{"compound": "the reactant complex of the gas-phase insertion RuOF4 + SiH2 → RuO(SiH2F)F3", "system": "singlet", "method": "r2SCAN-D4//ωB97X-D3(BJ)", "remark": "not checked against measurements; spin-contaminated", "enthalpy minus the summed enthalpies of the isolated reactants, all at 298 K [kJ mol⁻¹]": -274.7}
{"compound": "product complex of the gas-phase protolysis Rh(CH2CHCH2)3 + HN(CH3)2 → Rh(CH2CHCH2)2(N(CH3)2) + CH3CHCH2", "system": "multiplicity = 1", "method": "ωB97M-V//ωB97X-D3(BJ)", "remark": "not checked against measurements", "enthalpy minus the summed enthalpies of the isolated reactants, all at 298 K [kJ mol⁻¹]": 44.2}
{"compound": "the reactant complex of the gas-phase silylation RhCl(CO)2 + Si2H6 → Rh(SiH3)(CO)2 + SiH3Cl", "system": "singlet", "method": "PBE0-D3(BJ)//ωB97X-D3(BJ)", "remark": "not checked against measurements", "enthalpy minus the summed enthalpies of the isolated reactants, all at 298 K [kJ mol⁻¹]": -92.3}
{"compound": "product complex (PC) for the ligand exchange Al(CH3)2Cl(g) + SiCl4(g) → Al(CH3)Cl2(g) + SiCl3CH3(g)", "system": "multiplicity = 1", "method": "PW6B95-D3(BJ)//ωB97X-D3(BJ)", "remark": "not checked against measurements", "enthalpy minus the summed enthalpies of the isolated reactants, all at 298 K [kJ mol⁻¹]": -126.0}
{"compound": "product complex (PC) for the ligand exchange MoO2Br2(g) + Al(C2H5)3(g) → MoO2(C2H5)Br(g) + Al(C2H5)2Br(g)", "system": "multiplicity = 1", "method": "r2SCAN-D4//ωB97X-D3(BJ)", "remark": "not checked against measurements", "enthalpy minus the summed enthalpies of the isolated reactants, all at 298 K [kJ mol⁻¹]": -162.4}
{"compound": "reactant complex of the gas-phase oxidative addition Ir(C2H4)Cp + H2O → IrH(C2H4)Cp(OH)", "system": "multiplicity = 1", "method": "ωB97M-V//ωB97X-D3(BJ)", "remark": "not checked against measurements", "enthalpy minus the summed enthalpies of the isolated reactants, all at 298 K [kJ mol⁻¹]": -66.4}
{"compound": "product complex of the gas-phase protolysis Ir(EtCp)(chd) + HI → Ir(chd)I + EtCpH", "system": "singlet; EtCpH: 1-ethylcyclopentadiene, chd: 1,3-cyclohexadiene", "method": "PBE0-D3(BJ)//ωB97X-D3(BJ)", "remark": "not checked against measurements", "enthalpy minus the summed enthalpies of the isolated reactants, all at 298 K [kJ mol⁻¹]": -66.7}
{"compound": "NbBr4···CH3Br product complex formed by gas-phase abstraction from NbBr5 by CH3", "system": "S = 1/2", "method": "ωB97M-V//ωB97X-D3(BJ)", "remark": "not checked against measurements", "enthalpy minus the summed enthalpies of the isolated reactants, all at 298 K [kJ mol⁻¹]": -141.4}
{"compound": "reactant-side complex in the vapor-phase reaction between SiCl(CH3)3 and Si(OOH)(OSiH3)3 (product Si(CH3)3(OOSi(OSiH3)3), byproduct HCl)", "system": "singlet; second reactant: a molecular model of a hydroperoxide; surface modeled: silica", "method": "ωB97M-V//ωB97X-D3(BJ)", "remark": "not checked against measurements", "enthalpy minus the summed enthalpies of the isolated reactants, all at 298 K [kJ mol⁻¹]": -29.7}
{"compound": "product complex (PC) for the ligand exchange TaI5(g) + AlH3(g) → TaHI4(g) + AlH2I(g)", "system": "multiplicity = 1", "method": "PBE0-D3(BJ)//ωB97X-D3(BJ)", "remark": "not checked against measurements", "enthalpy minus the summed enthalpies of the isolated reactants, all at 298 K [kJ mol⁻¹]": -183.8}
{"compound": "reactant-side complex (gas-phase silylation, CoCl2 + SiH4 → Co(SiH3)Cl + HCl)", "system": "total spin 3/2", "method": "PBE0-D3(BJ)//ωB97X-D3(BJ)", "remark": "not checked against measurements", "enthalpy minus the summed enthalpies of the isolated reactants, all at 298 K [kJ mol⁻¹]": -31.1}
{"compound": "the reactant complex of the gas-phase ligand exchange SiH3N(CH3)2 + Al(C2H5)3 → SiH3CH2CH3 + Al(N(CH3)2)(C2H5)2", "system": "singlet", "method": "ωB97M-V//ωB97X-D3(BJ)", "remark": "not checked against measurements", "enthalpy minus the summed enthalpies of the isolated reactants, all at 298 K [kJ mol⁻¹]": -95.8}
{"compound": "the reactant complex of the gas-phase reaction Hf(CH3O)(MeCp)2(CH3) + Si(OH)(NH2)3 → Hf(OSi(NH2)3)(MeCp)2(CH3) + CH3OH", "system": "singlet; second reactant: a molecular model of a silanol on nitride; surface modeled: silicon nitride", "method": "r2SCAN-D4//ωB97X-D3(BJ)", "remark": "not checked against measurements", "enthalpy minus the summed enthalpies of the isolated reactants, all at 298 K [kJ mol⁻¹]": -39.0}
{"compound": "product complex of the gas-phase ligand exchange Ir(acac)(CO)2 + SiCl4 → IrCl(CO)2 + SiCl3OC(CH3)(CHC(CH3)(O))", "system": "singlet; acac: acetylacetonate", "method": "r2SCAN-D4//ωB97X-D3(BJ)", "remark": "not checked against measurements", "enthalpy minus the summed enthalpies of the isolated reactants, all at 298 K [kJ mol⁻¹]": -6.4}
{"compound": "reactant complex of the gas-phase ligand exchange Ru(EtCp)(dmpd) + AlH3 → RuH(EtCp) + AlH2(dmpd)", "system": "singlet; dmpd: 2,4-dimethylpentadienyl", "method": "PW6B95-D3(BJ)//ωB97X-D3(BJ)", "remark": "not checked against measurements", "enthalpy minus the summed enthalpies of the isolated reactants, all at 298 K [kJ mol⁻¹]": -91.1}
{"compound": "reactant complex of the gas-phase abstraction Ni(dmap)2 + OH → Ni(CH3N(CH3)CHCH(CH3)O)(dmap) + H2O", "system": "doublet; dmap: 1-dimethylamino-2-propoxide", "method": "PBE0-D3(BJ)//ωB97X-D3(BJ)", "remark": "not checked against measurements", "enthalpy minus the summed enthalpies of the isolated reactants, all at 298 K [kJ mol⁻¹]": -140.5}
{"compound": "pre-reactive complex of the abstraction WO2Cl2 + CH3 → WO2Cl + CH3Cl in the gas phase", "system": "S = 1/2", "method": "r2SCAN-D4//ωB97X-D3(BJ)", "remark": "not checked against measurements; strong spin-orbit coupling is left out", "enthalpy minus the summed enthalpies of the isolated reactants, all at 298 K [kJ mol⁻¹]": -6.1}
{"compound": "pre-reaction complex of the gas-phase addition MoOCl3 + BH3 → MoH(BH2O)Cl3", "system": "S = 1/2", "method": "ωB97M-V//ωB97X-D3(BJ)", "remark": "not checked against measurements", "enthalpy minus the summed enthalpies of the isolated reactants, all at 298 K [kJ mol⁻¹]": -98.3}
{"compound": "gas-phase adduct of MoO2F2 with CH3OH preceding protonolysis to MoO2(CH3O)F and HF", "system": "multiplicity = 1", "method": "r2SCAN-D4//ωB97X-D3(BJ)", "remark": "not checked against measurements", "enthalpy minus the summed enthalpies of the isolated reactants, all at 298 K [kJ mol⁻¹]": -61.9}
{"compound": "the reactant complex of the gas-phase protolysis RhCl(CO)2 + H2O2 → Rh(OOH)(CO)2 + HCl", "system": "singlet", "method": "r2SCAN-D4//ωB97X-D3(BJ)", "remark": "not checked against measurements", "enthalpy minus the summed enthalpies of the isolated reactants, all at 298 K [kJ mol⁻¹]": -109.3}
{"compound": "the reactant complex of the gas-phase abstraction RhCl3 + SiCl3 → RhCl2 + SiCl4", "system": "doublet", "method": "ωB97M-V//ωB97X-D3(BJ)", "remark": "not checked against measurements; a ground state's spin is unsure", "enthalpy minus the summed enthalpies of the isolated reactants, all at 298 K [kJ mol⁻¹]": -259.8}
{"compound": "product complex of the gas-phase protolysis Ti(N(CH3)2)4 + NH3 → Ti(N(CH3)2)3(NH2) + HN(CH3)2", "system": "multiplicity = 1", "method": "ωB97M-V//ωB97X-D3(BJ)", "remark": "not checked against measurements", "enthalpy minus the summed enthalpies of the isolated reactants, all at 298 K [kJ mol⁻¹]": -27.6}
{"compound": "reactant-side complex (gas-phase oxidative addition, PtCl2(CO) + H2O → PtH(OH)Cl2(CO))", "system": "multiplicity = 1", "method": "r2SCAN-D4//ωB97X-D3(BJ)", "remark": "not checked against measurements", "enthalpy minus the summed enthalpies of the isolated reactants, all at 298 K [kJ mol⁻¹]": -131.2}
{"compound": "reactant complex of the gas-phase oxidative addition RhCp + CH3CH2I → Rh(C2H5)CpI", "system": "triplet state", "method": "PW6B95-D3(BJ)//ωB97X-D3(BJ)", "remark": "not checked against measurements", "enthalpy minus the summed enthalpies of the isolated reactants, all at 298 K [kJ mol⁻¹]": -92.4}